{"compound": "F-covered monoclinic HfO2(-111), 18.3 F atoms/nm²", "system": "reaction Hf* + 4 F* + 3 CH3COOH(g) → Hf vacancy + HfF(CH3COO)3(g) + 3 HF(g) at a top Hf atom (originally bonded to 6 F; already out on the surface, 6.3 Å from its lattice site), with surface reconstruction, 1.31 nm² surface cell", "method": "r2SCAN+rVV10", "remark": "this method missed its lab check on which materials etch; the last uptake includes an O atom's return to its site; the surface has many rebuilt forms, and lower ones may exist; the surface is metastable, as it has a lower form", "overall reaction energy per removed atom [eV]": 2.68}
{"compound": "β-ZrF4(100) with one added ZrF4 unit", "system": "reaction Zr* + 4 F* + 2 H2(g) → ZrH2F2(g) + 2 HF(g) at the added Zr atom (originally bonded to 6 F), 1.54 nm² cell", "method": "r2SCAN+rVV10", "remark": "this method missed its lab check on which materials etch", "overall reaction energy per removed atom [eV]": 6.67}
{"compound": "six-coordinate site of α-AlF3(01-12)", "system": "reaction Al* + 3 F* + CH4(g) → Al vacancy + AlF2(CH3)(g) + HF(g) at a top Al atom (originally bonded to 6 F), 1.92 nm² surface cell", "method": "rev-vdW-DF2//r2SCAN+rVV10", "remark": "r2SCAN+rVV10 missed its lab check on which materials etch", "overall reaction energy per removed atom [eV]": 6.48}
{"compound": "GaF3(01-12) plus one GaF3 unit", "system": "reaction Ga* + 3 F* + 2 CH3OH(g) → GaF(OCH3)2(g) + 2 HF(g) at the added Ga atom (originally bonded to 6 F), 2.01 nm² surface cell", "method": "HSE06-D3(BJ)//r2SCAN+rVV10", "remark": "r2SCAN+rVV10 missed its lab check on which materials etch", "overall reaction energy per removed atom [eV]": 2.94}
{"compound": "fluorinated (110)-oriented rutile SnO2 with a surface fluorine concentration of 9.3 atoms nm⁻²", "system": "reaction Sn* + 4 F* + 2 N2H4(g) → Sn vacancy + SnF4(N2H4)2(g) at a top Sn atom (originally bonded to 5 O and 1 F), 1.29 nm² surface cell", "method": "HSE06-D3(BJ)//r2SCAN+rVV10", "remark": "not checked against measurements; sensitive to the slab's thickness", "overall reaction energy per removed atom [eV]": 3.18}
{"compound": "SnF4 (001)", "system": "reaction Sn* + 4 F* + 3 Hdmae(g) → Sn vacancy + SnF(dmae)3(g) + 3 HF(g) (dmae = 2-dimethylaminoethoxide) at a top Sn atom (originally bonded to 6 F), 1.65 nm² surface cell", "method": "RPBE//r2SCAN+rVV10", "remark": "r2SCAN+rVV10 missed its lab check on which materials etch", "overall reaction energy per removed atom [eV]": 2.16}